Simulation summary

Compound  Space group  Functional  Result
GaPaBr6  C2/m  r2SCAN+rVV10 shifted to the HSE06 gap  index of refraction for b-polarized light (589 nm) 2.06; refractive index at 589 nm approximately along c* 2.27; refractive index n at 6° from [100] (λ = 589 nm) 2.31
tantalum niobium nickel boride (TaNbNi2B2)  Amm2, no. 38  r²SCAN  modulus of rigidity 157 GPa; modulus of elasticity in tension 393 GPa; lateral contraction ratio ν 0.25; calculated density 10.4 g cm⁻³; bulk modulus of elasticity 264 GPa; universal anisotropy index (5G_V/G_R + K_V/K_R − 6) 0.37
gadolinium aluminum oxide (GdAlO3)  R-3c, no. 167  r²SCAN  total magnetic moment per atom 0.0 μ_B/atom
Cu-Au-Zn compound Cu3Au2Zn6  Imm2, no. 44  r²SCAN  hyperbolic bandwidth 0.00 eV; avg. Im ε_inter for λ from 800 to 2500 nm 48